DFT results

V2Ru (P4/mmm) by r²SCAN → crystal density 8.504 g/cm³, average nearest-neighbor distance 2.563 Å, cell length a 2.968 Å, lattice constant c 8.999 Å, mean distance d_avg of the 8 nearest atoms from the V site 2.571 Å
BaGa2Te4 (P4/nbm) by r²SCAN → crystal density 5.213 g/cm³, average nearest-neighbor distance 2.783 Å, cell length a 8.603 Å, lattice constant c 6.776 Å, mean distance d_avg of the 4 nearest atoms from the Ga site 2.644 Å
In2Pd3Zn (P4/mmm) by r²SCAN → crystal density 10.45 g/cm³, average nearest-neighbor distance 2.741 Å, cell length a 3.173 Å, lattice constant c 9.696 Å, mean distance d_avg of the 14 nearest atoms from the In site 2.983 Å
BaCa2Zn3O3S3 (R3) by HSE → crystal density 4.147 g/cm³, average nearest-neighbor distance 2.131 Å, cell length a 6.632 Å, lattice constant c 17.59 Å, mean bond length at the Ba site for 3-fold coordination 2.550 Å, mean bond length at the Ca site for 3-fold coordination 2.261 Å
SnBiO2Cl (I4mm) by r2SCAN+rVV10 → crystal density 7.046 g/cm³, average nearest-neighbor distance 2.436 Å, cell length a 3.867 Å, lattice constant c 12.46 Å, mean distance d_avg of the 21 nearest atoms from the Cl site 3.598 Å
In5As2PSO2 (Pmm2) by r²SCAN → crystal density 4.788 g/cm³, average nearest-neighbor distance 2.307 Å, cell length a 3.944 Å, lattice parameter b 12.50 Å, lattice constant c 5.761 Å, mean bond length at the As site for 4-fold coordination 2.602 Å
RuRhGaGe (F-43m) by r²SCAN → crystal density 10.54 g/cm³, average nearest-neighbor distance 2.607 Å, cell length a 6.021 Å, mean distance d_avg of the 8 nearest atoms from the Rh site 2.607 Å
Lu2RuAgC (P4/mmm) by r²SCAN → crystal density 10.56 g/cm³, average nearest-neighbor distance 2.355 Å, cell length a 4.820 Å, lattice constant c 3.866 Å, mean distance d_avg of the 2 nearest atoms from the Lu site 2.410 Å
Cs2Pb2O3 (R-3m) by r²SCAN → crystal density 6.310 g/cm³, average nearest-neighbor distance 2.472 Å, cell length a 6.464 Å, lattice constant c 15.89 Å, mean distance d_avg of the 3 nearest atoms from the Pb site 2.167 Å
HgO (P3_221) by r2SCAN+D3(BJ) → crystal density 11.09 g/cm³ [lab value: density 11.14 g/cm³ (trigonal)]
In2Ga4AlAsSb6 (Cm) by r²SCAN → crystal density 5.367 g/cm³, average nearest-neighbor distance 2.631 Å, cell length a 31.30 Å, lattice parameter b 4.377 Å, lattice constant c 6.179 Å, lattice parameter β (conventional cell) 101.4 deg
ordered Li3Sb0.75As0.25 (Pm-3m) by GGA-PBEsol → crystal density 3.326 g/cm³, average nearest-neighbor distance 2.729 Å, cell length a 6.394 Å, mean bond length at the Sb site for 8-fold coordination 2.796 Å, mean bond length at the As site for 8-fold coordination 2.689 Å
NaKS (F-43m) by r²SCAN → crystal density 1.803 g/cm³, average nearest-neighbor distance 3.042 Å, cell length a 7.026 Å, mean distance d_avg of the 4 nearest atoms from the K site 3.042 Å
Ca2PdRh (Fm-3m) by r²SCAN → crystal density 5.902 g/cm³, average nearest-neighbor distance 2.980 Å, cell length a 6.881 Å, mean distance d_avg of the 8 nearest atoms from the Rh site 2.980 Å
In3Al2P4N (Imm2) by r²SCAN → crystal density 4.244 g/cm³, average nearest-neighbor distance 2.338 Å, cell length a 3.866 Å, lattice parameter b 3.973 Å, lattice constant c 27.33 Å, mean distance d_avg of the 4 nearest atoms from the N site 2.169 Å
KRbLi2ZrTe4 (P2) by r²SCAN → crystal density 3.813 g/cm³, average nearest-neighbor distance 3.001 Å, cell length a 6.640 Å, lattice parameter b 6.618 Å, lattice constant c 7.969 Å, lattice parameter β (conventional cell) 113.0 deg
ordered Hg0.75Zn0.25S0.5Te0.5 (Pmm2) by r²SCAN → crystal density 7.127 g/cm³, average nearest-neighbor distance 2.610 Å, cell length a 4.307 Å, lattice parameter b 4.368 Å, mean distance d_avg of the 4 nearest atoms from the Hg site 2.700 Å
Ti2TaSn (Ama2) by r²SCAN → crystal density 9.075 g/cm³, average nearest-neighbor distance 2.686 Å, cell length a 5.221 Å, lattice parameter b 7.586 Å, lattice constant c 7.307 Å, mean distance d_avg of the 14 nearest atoms from the Ta site 3.043 Å
Sc3Ru2Cd (P4/mmm) by r²SCAN → crystal density 6.841 g/cm³, average nearest-neighbor distance 2.799 Å, cell length a 3.252 Å, lattice constant c 10.31 Å, mean distance d_avg of the 14 nearest atoms from the Cd site 3.207 Å
Ti4ZnInC2 (P-6m2) by r²SCAN → crystal density 5.715 g/cm³, average nearest-neighbor distance 2.320 Å, cell length a 3.089 Å, lattice constant c 13.92 Å, mean distance d_avg of the 12 nearest atoms from the Zn site 2.980 Å
BaRh6Si4 (P-6m2) by r²SCAN → crystal density 8.670 g/cm³, average nearest-neighbor distance 2.535 Å, cell length a 7.103 Å, lattice constant c 3.801 Å, mean distance d_avg of the 12 nearest atoms from the Ba site 3.161 Å
Sc5AuS8 (F-43m) by r²SCAN → crystal density 3.676 g/cm³, average nearest-neighbor distance 2.488 Å, cell length a 10.70 Å, mean distance d_avg of the 4 nearest atoms from the Au site 2.478 Å
Ge2SO3 (Cm) by r2SCAN+rVV10 → crystal density 4.615 g/cm³, average nearest-neighbor distance 1.974 Å, cell length a 21.54 Å, lattice parameter b 3.030 Å, lattice constant c 5.109 Å, lattice parameter β (conventional cell) 103.4 deg
ordered Pt3Si1.5Ge0.5 (C2/m) by r²SCAN → crystal density 14.37 g/cm³, average nearest-neighbor distance 2.490 Å, cell length a 12.13 Å, lattice parameter b 3.362 Å, lattice constant c 7.518 Å, lattice parameter β (conventional cell) 90.76 deg